Calculated properties

When C2H6Hg2O6Te2 in C2/c (at 6 GPa) is calculated with HSE06+D3 (remark: doubtful: two programs disagree under rVV10), the computed band gap is 2.9 eV. We ran HSE on Gd2C in R-3m (-1% uniaxial strain along [0001]) and found that its computed band gap is 0.0 eV. We ran B1WC on InGeP in P3m1 and found that its computed band gap is 0.8 eV. When Sc2BiSbS6 in Cm, No. 8 is calculated with TASK, the computed band gap is 2.0 eV. We ran HSE12s on CSe2 in Cmce, No. 64 and found that its computed band gap is 2.5 eV. When ZrMo2O8 in P-3m1, No. 164 (at 1.5 GPa) is calculated with r²SCAN0, the computed band gap is 5.6 eV. We ran SCAN on Cs3MoO3Br3 in R3, No. 146 and found that its computed band gap is 3.1 eV. When ScCd2TaO6 in P4/mmm is calculated with GGA-PBEsol, the computed band gap is 0.0 eV. When Pt3Ni3PdSi2 in I-4m2, No. 119 (at 6 GPa) is calculated with r²SCAN, the computed band gap is 0.0 eV. When C3Te8 in P-1, No. 2 is calculated with HSE06+D3, the computed band gap is 1.1 eV. We ran GGA-PBEsol on Mg2Ni2Al in Immm, No. 71 (+2.25% shear strain between [001] and [100]) and found that its computed band gap is 0.0 eV. We ran HSE on In2Al4As5Bi in P3m1 and found that its computed band gap is 0.5 eV.